Ta3MoNi8Ga4 (space group Pm-3m) was studied in r2SCAN, where its bulk modulus equals 216 GPa.
Mn3SiO8 (space group P2/m) was studied in r2SCAN+U, where its E(lowest collinear) − E(spin spiral) equals 1.4 meV per magnetic atom, its spin-spiral rotation angle per unit length equals 253 ° per nm, its spin-spiral wavelength λ equals 14 Å and its canting angle from collinear alignment of the spin spiral's closest spins that rotate relative to each other equals 71 °.
Within r2SCAN, GaMo3O6 (space group R-3m) is found to have a volume per atom of 13 Å³ per atom.
ordered Hf0.5Zr0.5Fe2 (space group F-43m) (double counting: fixed, bands: r2scan, kelvin: 600) was studied in r2SCAN+DMFT at 600 K with a fixed double counting, paramagnetic, where its calculated paramagnetic-phase band gap from dynamical mean-field theory equals 0.0 eV, its maximum single-axis long-lived local moment of the paramagnetic phase from DMFT equals 0.81 μB and its maximum instantaneous local moment along a single axis (DMFT) equals 1.97 μB.
Y2MnCoSi2 (space group P21/m) was studied in r2SCAN, where its volume per atom equals 18 Å³ per atom.
Ca5As8 (space group C2/m) was studied in the RPA on formation and cohesion (on r2SCAN's orbitals) (remark: from grey As), where its RPA-calculated E_form equals -0.92 eV atom⁻¹.
Zr2WCrB2N2 (space group Amm2) was studied in r2SCAN, where its magnetic moment per atom equals 0.0 μB/atom.
ZrSiO4 (space group I4_1/amd) was studied in DD-r2SCANH with spin-orbit coupling, where its difference between the lowest direct and fundamental band gaps (E_dir − Eg) in DD-r2SCANH equals 0.29 eV.
InRuO3 (space group Pnma) was studied in r2SCAN, where its largest atom-resolved magnetic moment equals 0.62 μB, its net magnetization equals 0.21 T, its abs((N_↑ − N_↓)/(N_↑ + N_↓)) at EF equals 100 % and its energy gain of the FM state over the most stable alternative spin configuration equals 19 meV per magnetic atom.
Within PBEsol+DMFT at 600 K with a fixed double counting, paramagnetic, Y8CoPd7Sb8 (space group F-43m) (double counting: fixed, bands: pbesol, kelvin: 600) is found to have a calculated paramagnetic-phase band gap from dynamical mean-field theory of 0.0 eV, a mass enhancement m*/m from DFT+DMFT of 1.28, a DMFT electronic specific heat coefficient per formula unit of 20.8 mJ/(mol K²), a maximum single-axis long-lived local moment of the paramagnetic phase from DMFT of 0.50 μB and a maximum instantaneous local moment along a single axis (DMFT) of 1.40 μB.
MnFeSnSe3 (space group P2_1/m) was studied in r2SCAN+rVV10, where its calculated bandgap energy equals 0.0 eV.
LaNb2O6 (space group C2/m) was studied in r2SCAN, where its bulk modulus equals 134 GPa.